{"compound": "CuCaO₂", "space_group": "#63", "method": "PBEsol", "theoretical density [g/cc]": 4.573, "avg. NN distance rNN [Å]": 1.985, "lattice constant a [Å]": 3.290, "unit-cell parameter b [Å]": 15.63, "c [Å]": 3.831, "mean Ca-site bond distance (CN = 7) [Å]": 2.459}